Calculated properties

| formula | symmetry | case | theory | remark | result |
|---|---|---|---|---|---|
| Hf4CN3 | Pm-3m | (210) surface, ending in Hf2N2 over Hf2CN and, on the other side, ending in Hf2CN over Hf2N2 | DFT-r2SCAN | - | mean surface energy 2.53 J/m²; mean tensile surface stress averaged over directions 2.3 N/m |
| ferroelectric orthorhombic HfO2 | - | (F_{O} + Sr_{Hf}) complex | DFT-HSE06 | the host may rearrange around F_O–Sr_Hf(+1) | transition level above valence band (+1/-1) 1.03 eV; transition level below conduction band (+1/-1) 5.05 eV |
| Ag2RuO2F4 | C2/m | (001) surface, ending in O over Ag | r2SCAN+rVV10 | - | outer atoms move out from slab middle (O) -0.29 Å |
| (1 0 0) orthorhombic Sn7GeO16 surface | Immm | outermost layer 4 O, subsurface Sn7GeO8 | DFT-r2SCAN | - | surface energy 1.29 J/m2 |
| monoclinic Ta2O3(TeO3)2 | P2_1/c | Ta_{Te} center, site 4e at 0.46 0.06 0.83, in the growth that favours it most | r2SCAN with HSE06 band edges | - | formation energy with Fermi level in mid gap 1.94 eV |
| orthorhombic La2NBr2F | Ibam | Zr_{La} center, in the growth that favours it most | r2SCAN with HSE06 band edges | further charges may be stable | formation energy with Fermi level in mid gap 0.96 eV |
| cubic antiperovskite Sr3SnO | - | Sr_{i} center, in the growth that favours it most | r2SCAN+rVV10 with HSE06 band edges | further charges may be stable | formation energy with Fermi level in mid gap 4.79 eV |
| wurtzite GaN | P6_3mc | (C_{N} + H_{i}) complex | DFT-HSE06 | - | net spin moment (charge 0) 0 μB |
| monoclinic MgBe2S3 (magnesium beryllium sulfide) | Cc | Ni_{Mg} center, in the growth that favours it most | r2SCAN with HSE06 band edges | - | formation energy with Fermi level at valence band top (charge +2) 0.03 eV; formation energy with Fermi level at valence band top (charge +1) -0.40 eV; formation energy with Fermi level at valence band top (charge 0) 0.18 eV; formation energy with Fermi level at valence band top (charge -1) 2.93 eV; formation energy with Fermi level at valence band top (charge -2) 7.37 eV |
| rhombohedral NaErS2 (sodium erbium sulfide) | R-3m | v_{Er} center, in the growth that favours it most | r2SCAN with HSE06 band edges | further charges may be stable | formation energy with Fermi level at valence band top (charge -3) 6.81 eV |
| FeSi-type PdAl | - | Al_{i} migration, path: the easiest | r2SCAN on a learned potential's paths | - | migration barrier 0.12 eV |
| orthorhombic Ba2Y(CO3)2F3 | Pbcn | O_{F} center, site 8d at 0.09 0.15 0.58, in the growth that favours it most | r2SCAN with HSE06 band edges | further charges may be stable | formation energy with Fermi level in mid gap 0.26 eV |